Task: estimate the DFT-PBEsol result for W3NbMo2Ru3Ni3 (#2).
Answer: G_Hill 124.5 GPa, Young's modulus (Voigt–Reuss–Hill average) 326.3 GPa, highest Gamma-point phonon wavenumber of the calculated cell 257.9 cm^-1, mixing energy relative to WMoRuNi and WNbRuNi in the Pmmm structure -3.808 meV/atom, Poisson's ratio (Voigt–Reuss–Hill average) 0.310 and aggregate compressional wave velocity VP 5.854 km s⁻¹

Q: What does PET-MAD-S 1.6 (machine-learned potential) give for CdGaSbS (#160) (biaxial ε∥ = -2.4%, (11-20) plane)?
A: The V/N is 26.3 Å3/atom.

Task: estimate the AM05 result for Ga5AlSb6 (#157).
Answer: calculated lowest direct bandgap 0.156 eV

Task: estimate the DFT (LDA) result for ZrTiPt2Si2 (P-4m2).
Answer: V/N 17.3 Å3/atom

Q: What does DFT-PBEsol give for Ba3Sn2PbO9 (#164)?
A: The bulk modulus B is 137 GPa.

Experiment gives unstrained Pd2Ge (Fe2P type, P-62m) a = 6.712, c = 3.408 Å and a density of 10.69 g/cm³ (X-ray density).
Q: What does DFT-r2SCAN give for hexagonal Pd2Ge (biaxial ε∥ = -1%, (0001) plane)?
A: The a-axis lattice constant is 6.608 angstrom, the lattice constant c is 3.566 angstrom, the density is 10.55 g/cm^3, the mean nearest-neighbour distance is 2.514 angstrom, the min. Pd–1NN distance is 2.459 angstrom and the largest Pd–ligand distance in the first coordination shell is 2.913 angstrom.

Task: estimate the DFT-PBEsol result for Pb2SrS3 (#71).
Answer: bulk modulus B 58 GPa

Q: What does DFT-PBEsol give for NaAgPbCdCl6 (#146) (remark: doubtful)?
A: The hole effective mass (harmonic mean over directions) is 4.576 mₑ.

Task: estimate the DFT-r2SCAN result for BaCu2Al (#166).
Answer: room-temperature resistivity 17.4 μΩ-cm

Q: What does DFT-PBEsol give for LaV2Si2C (#123)?
A: The bulk modulus B is 160 GPa.

Q: What does DFT-r2SCAN give for NaZnSeH (#166) (biaxial ε∥ = +1.5%, (11-20) plane)?
A: The calculated band gap is 2.73 eV.

Task: estimate the PBEsol+SOC result for TiCu2Ga (#225) (lattice parameters set to TiCu2Al values).
Answer: electronic DOS in a window of about ±0.2 eV centered on the Fermi energy 0.418 states/eV per atom and mean Fermi speed 4.954 10⁵ m/s